First-principles data

formula	space group	case	theory	remark	result
L12 Ni3Sn	-	substitutional W impurity at the Ni site, substitution level 1/24	r²SCAN+rVV10	-	DOS near EF (about ±0.4 eV) 0.710 states/eV per atom
Ca2Ir2GeSi	P4mm, no. 99	neutral Ir vacancy defect, 24-atom supercell	TM	-	DOS near EF (about ±0.4 eV) 0.505 states/eV per atom
Mn5Si	P-62m, no. 189	-	DFT (r2SCAN)	-	DOS near EF (about ±0.4 eV) 0.957 states/eV per atom
1T-hafnium ditelluride	-	-	DFT-LDA	-	DOS near EF (about ±0.4 eV) 0.272 states/eV per atom
Ga2NAs	R3m, no. 160	-	LAK	doubtful	DOS near EF (about ±0.4 eV) 0.082 states/eV per atom
Zr2PdZn2	P4/mbm, no. 127	-	r²SCAN+SOC	-	DOS near EF (about ±0.4 eV) 0.714 states/eV per atom
MgLa2N2	I4/mmm, no. 139	substitutional Mn impurity at the Mg site, substitution level 1/5	hybrid DFT (HSE06)	-	DOS near EF (about ±0.4 eV) 0.256 states/eV per atom; DOS spin polarization near EF 3.00 %; total spin moment ms of the cell 3.866 μ_B; largest local magnetic moment (spin contribution) 3.717 μ_B
TiNbV	P4/nmm, no. 129	neutral Nb vacancy defect, 24-atom supercell	DFT (r2SCAN)	-	DOS near EF (about ±0.4 eV) 1.383 states/eV per atom
WRh3	P63/mmc, no. 194	-	r²SCAN+rVV10	-	DOS near EF (about ±0.4 eV) 0.675 states/eV per atom
MgRu2Ge2	I4/mmm	Mn substituting for Ru, 1 in 10	DFT (r2SCAN)	-	DOS near EF (about ±0.4 eV) 0.404 states/eV per atom; DOS spin polarization near EF -8.29 %; total spin moment ms of the cell 3.358 μ_B; largest local magnetic moment (spin contribution) 3.640 μ_B
MoSi2-type Ti2Pd	I4/mmm, no. 139	substitutional Y impurity at the Pd site, substitution level 1/9	hybrid DFT (HSE06)	-	DOS near EF (about ±0.4 eV) 0.645 states/eV per atom
Ba4SnP	P4/mmm, no. 123	neutral Sn vacancy defect, 24-atom supercell	hybrid DFT (HSE06)	-	DOS near EF (about ±0.4 eV) 0.596 states/eV per atom
LaY2In3	P4/mmm, no. 123	substitutional Al impurity at the In site (14-fold site), substitution level 1/12	vdW-DF-C09	-	DOS near EF (about ±0.4 eV) 0.640 states/eV per atom
Hf3Te2	I4/mmm	Co substituting for Hf (10-fold site), 1 in 15	MS0	-	DOS near EF (about ±0.4 eV) 0.485 states/eV per atom; DOS spin polarization near EF 3.41 %; total spin moment ms of the cell 2.102 μ_B; largest local magnetic moment (spin contribution) 1.859 μ_B
YRh2Sn	P63/mmc, no. 194	neutral Rh on the Y site, 32-atom supercell	DFT (r2SCAN)	-	DOS near EF (about ±0.4 eV) 0.689 states/eV per atom
ScPt3Ga3	R-3, no. 148	-	r²SCAN+rVV10	-	DOS near EF (about ±0.4 eV) 0.265 states/eV per atom
Ta2PdS6	C2/m, no. 12	substitutional Cl impurity at the S site (site 2 of 3), substitution level 1/18	r²SCAN+D3(BJ)	-	DOS near EF (about ±0.4 eV) 0.160 states/eV per atom
MoBr2Cl2	C2/m, no. 12	-	vdW-DF	-	DOS near EF (about ±0.4 eV) 0.467 states/eV per atom; DOS spin polarization near EF 58.14 %; largest local magnetic moment (spin contribution) 0.768 μ_B; ΔE_mix vs. C2/m MoBr4 and C2/m MoCl4 -8.156 meV atom⁻¹
B2 NiAl	Pm-3m	Hf substituting for Al, 12.5% Hf	WC	-	DOS near EF (about ±0.4 eV) 0.490 states/eV per atom
Pd7SnSb2	I4/mmm	neutral Pd vacancy (10-fold site), 30-atom cell	DFT (r2SCAN)	-	DOS near EF (about ±0.4 eV) 0.378 states/eV per atom
La3Pt2	R-3, no. 148	neutral La vacancy defect (10-fold site), 30-atom supercell	DFT (r2SCAN)	doubtful: a label or description may not fit the structure that was computed	DOS near EF (about ±0.4 eV) 0.858 states/eV per atom
MnGa	R-3m, no. 166	substitutional Si impurity at the Ga site (site 1 of 3), substitution level 1/13	DFT (PBEsol)	-	DOS near EF (about ±0.4 eV) 0.919 states/eV per atom; DOS spin polarization near EF 10.74 %; largest local magnetic moment (spin contribution) 1.098 μ_B
CrAu12In3	P4/mmm, no. 123	substitutional Cd impurity at the In site (site 1 of 2), substitution level 1/6	r²SCAN+rVV10	-	DOS near EF (about ±0.4 eV) 0.342 states/eV per atom; DOS spin polarization near EF 0.66 %; total spin moment ms of the cell 8.859 μ_B; largest local magnetic moment (spin contribution) 4.019 μ_B
NbW3S4Te4	Pm, no. 6	substitutional As impurity at the S site (site 2 of 4), substitution level 1/8	DFT-LDA	-	DOS near EF (about ±0.4 eV) 0.467 states/eV per atom
Nb4Pd5	I4/mmm	neutral Pd vacancy (next to 4 Nb and 8 Pd), 27-atom cell	DFT (r2SCAN)	-	DOS near EF (about ±0.4 eV) 0.797 states/eV per atom
TiMoN	P4/nmm	-	BLYP	-	DOS near EF (about ±0.4 eV) 0.568 states/eV per atom
LaIr2Ga2	P4/nmm, no. 129	-	optPBE-vdW	-	DOS near EF (about ±0.4 eV) 0.517 states/eV per atom
AgCu2SbTe4	I-42m	neutral Sb vacancy, 40-atom cell	MS0	-	DOS near EF (about ±0.4 eV) 0.467 states/eV per atom
Ca2PdNiAs4	Pm, no. 6	-	DFT (r2SCAN)	-	DOS near EF (about ±0.4 eV) 0.365 states/eV per atom
AlB2-type vanadium diboride	-	-	DFT-LDA	-	DOS near EF (about ±0.4 eV) 0.404 states/eV per atom
V5Se2S2	C2/m, no. 12	neutral vanadium vacancy defect (next to 2 S, 2 Se and 8 V), 27-atom supercell	DFT (r2SCAN)	-	DOS near EF (about ±0.4 eV) 0.713 states/eV per atom
YMnRuC2	I-4m2	neutral Ru vacancy, 25-atom cell	GAM	-	DOS near EF (about ±0.4 eV) 0.552 states/eV per atom; DOS spin polarization near EF -21.27 %; largest local magnetic moment (spin contribution) 1.411 μ_B